With r2SCAN+rVV10, we obtain for the (112) surface of tetragonal (P42/nmc) ZrO2 (indexed on the primitive cell, with water at a chemical potential of -1.0 eV from a free molecule's energy at 0 K, lowest termination found) (remark: not checked against measurements) a water coverage of 5.4 H2O per nm².
With r2SCAN+rVV10, we obtain for the (001) surface of non-polar orthorhombic (Pbcn) Hf0.5Zr0.5O2 (with water at a chemical potential of -1.0 eV from a free molecule's energy at 0 K, lowest termination found) (remark: not checked against measurements) a water coverage of 7.1 H2O per nm².
With r2SCAN+rVV10, we obtain for the (101) surface of non-polar orthorhombic (Pbcn) HfO2 (with water at a chemical potential of -1.5 eV from a free molecule's energy at 0 K, lowest termination found) (remark: not checked against measurements) a water coverage of 7.4 H2O per nm².